Computed values

1. Ca3Ir (Cmcm): r²SCAN+rVV10 iridium electric field gradient (V$_{zz}$) 6.16 ×10²¹ V/m², EFG asymmetry (Ir) 0.23, magnitude of the Ir quadrupole coupling constant 122 MHz, highest ν$_{NQR}$(Ir) 61.3 MHz
2. Li (Im-3m): vdW-DF-cx shear modulus of a randomly oriented polycrystal 4.46 GPa, Young's modulus (isotropic average) 12.0 GPa; vs experiment: shear modulus = 4.24 GPa (bcc, 298 K), Young's modulus = 11.47 GPa (bcc, 83 K)
3. Ba$_2$LaPt (Amm2, no. 38): r²SCAN+rVV10 lanthanum electric field gradient (V$_{zz}$) 14.4 ×10²¹ V/m², EFG asymmetry (La) 0.12, magnitude of the La quadrupole coupling constant 71.7 MHz, highest ν$_{NQR}$(La) 15.3 MHz, platinum electric field gradient (V$_{zz}$) -25.5 ×10²¹ V/m², EFG asymmetry (Pt) 0.14
4. TaCo4Zn3 (I4/mmm): r²SCAN + spin-orbit coupling MAE per unit volume 0.59 MJ/m³, magnetic anisotropy energy (MAE) 0.091 meV per magnetic atom
5. Y3AgAu2In3 (P-62m): r2SCAN gold electric field gradient (V$_{zz}$) 15.8 ×10²¹ V/m², EFG asymmetry (Au) 0.00
6. Ca(O2)Br (C2/m): r²SCAN shifted to the HSE06 gap α$_{dir}$(589 nm) 25 per μm
7. Ba$_3$Zn$_4$Si$_2$ (C2/m, no. 12): r2SCAN EFG asymmetry (Si) 0.42
8. aluminium oxide (Pbcn, no. 60), Ti$_\text{Al}$ defect, under the most favorable growth conditions for the defect: r²SCAN with HSE06 band edges defect formation energy of the 0 charge state for E$_F$ at the valence band edge 1.14 eV
9. La$_6$Ru$_2$Ir (C2/m, no. 12), Ir-193 Mossbauer data: r2SCAN quadrupolar splitting for Ir 5.00 mm/s, iridium electric field gradient (V$_{zz}$) 29.0 ×10²¹ V/m², EFG asymmetry (Ir) 0.87
10. LaScIr2Ga2 (P-3m1): r2SCAN iridium electric field gradient (V$_{zz}$) 29.8 ×10²¹ V/m², EFG asymmetry (Ir) 0.00, magnitude of the Ir quadrupole coupling constant 588 MHz, highest ν$_{NQR}$(Ir) 294 MHz
11. Zr$_3$Mn$_2$Ni (P4/mmm, no. 123): r²SCAN + spin-orbit coupling MAE per unit volume 0.20 MJ/m³, magnetic anisotropy energy (MAE) 0.067 meV per magnetic atom
12. Cu$_3$VTe$_3$S (R3m, no. 160): HSE06 + spin-orbit coupling Seebeck coefficient S (undoped, DOS scattering, 600 K) 813 μV K⁻¹, Seebeck coefficient S (undoped, DOS scattering, 900 K) 530 μV K⁻¹
13. V$_2$Ni$_9$Pd (P4/mmm, no. 123): r²SCAN + spin-orbit coupling MAE per unit volume 0.13 MJ/m³, magnetic anisotropy energy (MAE) 0.11 meV per magnetic atom
14. MnSnGeO$_6$ (P4$_2$nm, no. 102): r²SCAN + spin-orbit coupling μ$_{orb}$ of Mn (spins ∥ c) -0.015 μB, Mn orbital moment for magnetization along the a axis -0.016 μB
15. In2(CN2)3 (R-3c), at 600 K: r2SCAN lattice thermal conductivity along the c axis 5.3 W/mK
16. Pb2V2O5(SeO3)2 (P-1), on the r2SCAN structure: G0W0 from r²SCAN, plus r²SCAN's shift by spin-orbit coupling theoretical min. direct gap 4.06 eV
17. 2H-tungsten disulphide, holes: HSE06 + spin-orbit coupling peak thermoelectric power factor per relaxation time at 300 K 5.3 ×10¹⁰ W/(m K² s), peak thermoelectric power factor per relaxation time at 600 K 16 ×10¹⁰ W/(m K² s)
18. Y$_3$Pt$_2$Si$_4$ (C2/m, no. 12): r2SCAN platinum electric field gradient (V$_{zz}$) 28.9 ×10²¹ V/m², EFG asymmetry (Pt) 0.05
19. CaTaIr (P4/nmm, no. 129), Ir-193 Mossbauer data: r2SCAN quadrupolar splitting for Ir -2.28 mm/s, iridium electric field gradient (V$_{zz}$) -14.8 ×10²¹ V/m², EFG asymmetry (Ir) 0.00
20. Ba6Rh2Pd (P-31m): r2SCAN energy of cohesion 3.30 eV/atom, N(E$_F$) 0.49 per eV per atom, band value of the electronic specific heat coefficient 10.44 mJ/(mol K²), mass density 5.00 g/cm³
21. ordered SnTe$_{0.2}$Se$_{0.8}$ (C2/m, no. 12), holes: HSE06 + spin-orbit coupling peak thermoelectric power factor per relaxation time at 600 K 67 ×10¹⁰ W/(m K² s), peak thermoelectric power factor per relaxation time at 900 K 110 ×10¹⁰ W/(m K² s)
22. indium orthovanadate-V, Si$_\text{V}$ defect, under the most favorable growth conditions for the defect: r²SCAN with HSE06 band edges defect formation energy of the 0 charge state for E$_F$ at the valence band edge 2.46 eV, defect formation energy of the -1 charge state for E$_F$ at the valence band edge 3.42 eV
23. rhombohedral Ga$_2$O$_3$(10$\bar{1}$1)/hexagonal BeO(10$\bar{1}$0) interface: r²SCAN+rVV10 work of separation 2.51 J m⁻², interfacial dipole 0.09 eV
24. LaZr$_5$ (P$\bar{6}$m2, no. 187): r2SCAN interstitial electron count per f.u. 0.24